transition-state theory on optB88-vdW//r2SCAN+rVV10 run on amorphous SiO₂ surface with an OH density of 4.1 nm⁻², reaction O-H* + ZnEt2 → O-ZnEt* + C2H6 (ZnEt2 = diethylzinc) at a full inhibitor layer of (dimethylamino)trimethylsilane (bound by SiMe3(NMe2) + H* → SiC3H9* + C2H7N; 2.8 per nm²), less one molecule per cell,, 1.45 nm² cell, gas at 10 Pa (remark: not checked against measurements; one patch of a glass that a learned potential made; the slab has a lower form; with estimated vibrations) finished: Arrhenius parameter E_a for the rate constant from the adsorbed state at 250 °C = 0.89 eV, common logarithm of the forward reaction rate coefficient (per second, from the adsorbed state) at 250 °C = 3.6, log10 of the reverse rate constant in s⁻¹ at 250 °C = -4.7, Arrhenius activation energy of the gaseous product's desorption step, 250 °C = 0.38 eV, lg(k_des/s⁻¹) for gaseous product desorption, T = 250 °C = 10.9, log10 of the reactive sticking probability at 250 °C = -5.8
transition-state theory on r2SCAN+rVV10 run on bare Cu(111), reaction HfCl4 → HfCl3* + Cl* at a full inhibitor layer of hexafluoroacetylacetone (enol) (bound by Hhfac → C5HO2F6* + ½ H2; 2.7 per nm²), less one molecule per cell,, 1.48 nm² cell, gas at 10 Pa (remark: not checked against measurements; the inhibitors move aside, over an unknown barrier; with estimated vibrations) finished: Arrhenius parameter E_a for the rate constant from the adsorbed state at 250 °C = 0.27 eV, log10 of the pre-exponential factor for the reaction from the adsorbed state in s⁻¹ at 250 °C = 13.1, common logarithm of the forward reaction rate coefficient (per second, from the adsorbed state) at 250 °C = 10.5, log10 of the reverse rate constant in s⁻¹ at 250 °C = 10.9, log10 of the forward rate per site in s⁻¹ at 250 °C, ignoring the reverse reaction = 4.1
transition-state theory on ωB97M-V//r2SCAN+rVV10 run on amorphous Al₂O₃ surface with an OH density of 7.2 nm⁻², reaction O-H* + HfCl4 → O-HfCl3* + HCl at a full inhibitor layer of bis(dimethylamino)dimethylsilane (bound by SiMe2(NMe2)2 + H* → SiC4H12N* + C2H7N; 1.8 per nm²), less one molecule per cell,, 1.11 nm² cell, gas at 10 Pa (remark: not checked against measurements; one patch of a glass that a learned potential made; the slab has a lower form; with estimated vibrations) finished: Arrhenius parameter E_a for the rate constant from the adsorbed state at 250 °C = 0.97 eV, common logarithm of the forward reaction rate coefficient (per second, from the adsorbed state) at 250 °C = 3.8, log10 of the reverse rate constant in s⁻¹ at 250 °C = 12.2, Arrhenius activation energy of the gaseous product's desorption step, 250 °C = 0.17 eV, lg(k_des/s⁻¹) for gaseous product desorption, T = 250 °C = 12.9, log10 of the reactive sticking probability at 250 °C = 0.0
transition-state theory on optB88-vdW//r2SCAN+rVV10 run on clean (0001) facet of Ru, reaction Ru(dmbd)(CO)3 → Ru(dmbd)(CO)2* + CO* (Ru(dmbd)(CO)3 = tricarbonyl(2,3-dimethylbutadiene)ruthenium) at a full inhibitor layer of butanal (bound by butanal → C4H7O* + ½ H2; 3.8 per nm²), 1.57 nm² cell, gas at 10 Pa (remark: not checked against measurements; an unconfirmed saddle; the inhibitors move aside, over an unknown barrier; the top may be a constrained point on the way into the layer; with estimated vibrations) finished: Arrhenius parameter E_a for the rate constant from the adsorbed state at 250 °C = 1.23 eV, common logarithm of the forward reaction rate coefficient (per second, from the adsorbed state) at 250 °C = -0.1, log10 of the reverse rate constant in s⁻¹ at 250 °C = -0.9, log10 of the forward rate per site in s⁻¹ at 250 °C, ignoring the reverse reaction = -8.3
transition-state theory on HSE06-D3(BJ)//r2SCAN+rVV10 run on a-Si₃N₄ with 4.3 NH₂/nm² and 4.3 NH/nm², reaction [C5H7O2]* + HfI4 → I* + [C5H7O2]HfI3 at a full inhibitor layer of acetylacetone (enol) (bound by Hacac + NH2* → C5H7O2* + NH3; 3.4 per nm²), 1.16 nm² cell, gas at 10 Pa (remark: not checked against measurements; a higher saddle may lie on the way; its edge-sharing tetrahedra may be unusually reactive; one patch of a glass that a learned potential made; the slab has a lower form; with estimated vibrations) finished: Arrhenius parameter E_a for the rate constant from the adsorbed state at 250 °C = 4.00 eV, common logarithm of the forward reaction rate coefficient (per second, from the adsorbed state) at 250 °C = -25.5, log10 of the reverse rate constant in s⁻¹ at 250 °C = -18.7, log10 of the reactive sticking probability at 250 °C = -29.4
transition-state theory on r2SCAN+rVV10 run on clean (110) facet of W, reaction Si2Cl6 → Si(SiCl3)Cl2* + Cl* at a full inhibitor layer of (dimethylamino)trimethylsilane (bound by SiMe3(NMe2) → SiC5H14N* + ½ H2; 2.0 per nm²), 1.48 nm² cell, gas at 10 Pa (remark: not checked against measurements; from a constrained structure, not a true saddle; the inhibitors move aside, over an unknown barrier; the top may be a constrained point on the way into the layer; with estimated vibrations) finished: Arrhenius parameter E_a for the rate constant from the adsorbed state at 400 °C = 0.95 eV, log10 of the pre-exponential factor for the reaction from the adsorbed state in s⁻¹ at 400 °C = 12.2, common logarithm of the forward reaction rate coefficient (per second, from the adsorbed state) at 400 °C = 5.1, log10 of the reactive sticking probability at 400 °C = -9.3
transition-state theory on rev-vdW-DF2//r2SCAN+rVV10 run on amorphous HfO₂ surface with an OH density of 6.7 nm⁻², reaction [C2H5O]* + HfCl4 → Cl* + [C2H5O]HfCl3 at a full inhibitor layer of ethanol (bound by EtOH + OH* → C2H5O* + H2O; 5.9 per nm²), 1.19 nm² cell, gas at 10 Pa (remark: not checked against measurements; from a constrained structure, not a true saddle; one patch of a glass that a learned potential made; the top may be a constrained point on the way into the layer; with estimated vibrations) finished: Arrhenius parameter E_a for the rate constant from the adsorbed state at 250 °C = 0.68 eV, common logarithm of the forward reaction rate coefficient (per second, from the adsorbed state) at 250 °C = 5.5, log10 of the reactive sticking probability at 250 °C = -7.4
transition-state theory on optB88-vdW//r2SCAN+rVV10 run on clean TiN (100) facet, reaction HfCl4 → HfCl3* + Cl* at a full inhibitor layer of aniline (bound by aniline → C6H6N* + ½ H2; 4.5 per nm²), 1.78 nm² cell, gas at 10 Pa (remark: not checked against measurements; from a constrained structure, not a true saddle; the inhibitors move aside, over an unknown barrier; with estimated vibrations) finished: Arrhenius parameter E_a for the rate constant from the adsorbed state at 250 °C = 1.51 eV, common logarithm of the forward reaction rate coefficient (per second, from the adsorbed state) at 250 °C = -3.0, log10 of the reactive sticking probability at 250 °C = -16.4
transition-state theory on rev-vdW-DF2//r2SCAN+rVV10 run on clean (110) facet of Mo, reaction MoCp2H2 → C10H11Mo* + H* (by C-H scission; MoCp2H2 = bis(cyclopentadienyl)dihydridomolybdenum) at a full inhibitor layer of bis(dimethylamino)dimethylsilane (bound by SiMe2(NMe2)2 → SiC6H17N2* + ½ H2; 2.0 per nm²), 1.54 nm² cell, gas at 10 Pa (remark: not checked against measurements; from a constrained structure, not a true saddle; the inhibitors move aside, over an unknown barrier; the top may be a constrained point on the way into the layer; with estimated vibrations) finished: Arrhenius parameter E_a for the rate constant from the adsorbed state at 250 °C = 1.47 eV, common logarithm of the forward reaction rate coefficient (per second, from the adsorbed state) at 250 °C = -1.9, log10 of the reverse rate constant in s⁻¹ at 250 °C = -5.2, log10 of the reactive sticking probability at 250 °C = -14.0